Ti$_2$AlN MAX phase, molybdenum dissolved at low concentration; r2SCAN (remark: it replaces Al; with a chemical potential of -0.78 eV for the replaced atom); heat of solution with respect to the pure elemental solute 0.43 eV
MgAg$_2$In (Fm-3m), hafnium dissolved at low concentration; r2SCAN (remark: it replaces Mg; with a chemical potential of -0.46 eV for the replaced atom); heat of solution with respect to the pure elemental solute 0.19 eV
ScZrMo$_4$ (F-43m), barium dissolved at low concentration; r2SCAN (remark: it replaces Zr; with a chemical potential of -0.4 eV for the replaced atom); heat of solution with respect to the pure elemental solute 4.14 eV
Yb$_5$Pb$_3$ (P6$_3$/mcm), manganese dissolved at low concentration; r2SCAN (remark: it replaces Yb; with a chemical potential of -0.55 eV for the replaced atom); heat of solution with respect to the pure elemental solute 1.03 eV
α-tin monoxide (P4/nmm), dilute Mg on the Sn site (Mg$_\text{Sn}$); r²SCAN+rVV10 (remark: with a chemical potential of 0.0 eV for the replaced atom); heat of solution with respect to the pure elemental solute -2.13 eV
pentatungsten trisilicide (I4/mcm), ruthenium dissolved at low concentration; r2SCAN (remark: it replaces W; with a chemical potential of 0.0 eV for the replaced atom); heat of solution with respect to the pure elemental solute -0.17 eV
Hf$_2$Ga (I4/mcm), aluminum dissolved at low concentration; r2SCAN (remark: it replaces Ga; with a chemical potential of -1.4 eV for the replaced atom); heat of solution with respect to the pure elemental solute -0.93 eV
G-phase MnAl$_{12}$, silicon dissolved at low concentration; r2SCAN (remark: it replaces Al; with a chemical potential of 0.0 eV for the replaced atom); heat of solution with respect to the pure elemental solute 0.32 eV
rhombohedral antimony (R-3m), platinum dissolved at low concentration; r²SCAN+rVV10 (remark: it replaces Sb); heat of solution with respect to the pure elemental solute 0.06 eV; E$_{sol}$ at the solubility limit 1.65 eV; volume change -27.8 Å³ per solute atom
cubic titanium carbide, dilute Sc on the Ti site (Sc$_\text{Ti}$); r2SCAN (remark: with a chemical potential of -1.96 eV for the replaced atom); heat of solution with respect to the pure elemental solute -0.63 eV
dimolybdenum carbide (P-31m), chromium dissolved at low concentration; r2SCAN (remark: it replaces Mo; with a chemical potential of -0.02 eV for the replaced atom); heat of solution with respect to the pure elemental solute 0.28 eV
Ba$_2$ZrRuO$_6$ (Fm-3m), sulfur dissolved at low concentration; r2SCAN (remark: it replaces Zr; with a chemical potential of -9.59 eV for the replaced atom); heat of solution with respect to the pure elemental solute -0.58 eV
In$_3$Te$_4$ (R-3m), aluminum dissolved at low concentration; r²SCAN+rVV10 (remark: it replaces In; with a chemical potential of -0.52 eV for the replaced atom); heat of solution with respect to the pure elemental solute -0.52 eV
A15 Mo$_3$Al, manganese dissolved at low concentration; r2SCAN (remark: it replaces Al; with a chemical potential of -1.03 eV for the replaced atom); heat of solution with respect to the pure elemental solute 0.33 eV
LaRh$_3$Si$_2$ (Imma), tantalum dissolved at low concentration; r2SCAN (remark: it replaces Si; with a chemical potential of -2.19 eV for the replaced atom); heat of solution with respect to the pure elemental solute 0.15 eV
luberoite (Pt$_5$Se$_4$), manganese dissolved at low concentration; r2SCAN (remark: it replaces Pt; with a chemical potential of -0.21 eV for the replaced atom); heat of solution with respect to the pure elemental solute -0.66 eV
D03 FeCo$_3$, arsenic dissolved at low concentration; r2SCAN (remark: it replaces Co; with a chemical potential of 0.0 eV for the replaced atom); heat of solution with respect to the pure elemental solute -0.05 eV
Zr$_3$GaC$_2$ (P6$_3$/mmc), antimony dissolved at low concentration; r2SCAN (remark: it replaces Ga; with a chemical potential of -0.84 eV for the replaced atom); heat of solution with respect to the pure elemental solute -1.90 eV
ZrAl$_8$C$_7$ (R-3m), dilute O on the C site (O$_\text{C}$); r2SCAN (remark: with a chemical potential of 0.0 eV for the replaced atom); heat of solution with respect to the pure elemental solute -5.40 eV
B2 MnNi (Pm-3m), dilute Cu solute; r2SCAN (remark: it replaces Ni; with a chemical potential of -0.58 eV for the replaced atom); heat of solution with respect to the pure elemental solute 0.01 eV
L12 Mn$_3$Ir, vanadium dissolved at low concentration; r2SCAN (remark: it replaces Mn; with a chemical potential of -0.23 eV for the replaced atom); heat of solution with respect to the pure elemental solute -0.22 eV
Heusler Co2FeGe (Fm-3m), dilute Ga solute; r2SCAN (remark: it replaces Ge; with a chemical potential of -0.39 eV for the replaced atom); heat of solution with respect to the pure elemental solute -0.82 eV
Nb2PdS6 (C2/m), dilute Ba solute; r²SCAN+rVV10 (remark: it replaces S; with a chemical potential of -0.32 eV for the replaced atom); heat of solution with respect to the pure elemental solute -2.68 eV
molybdenum ditelluride (P2$_1$/m), indium dissolved at low concentration; r²SCAN+rVV10 (remark: it replaces Te; with a chemical potential of -0.29 eV for the replaced atom); heat of solution with respect to the pure elemental solute 0.76 eV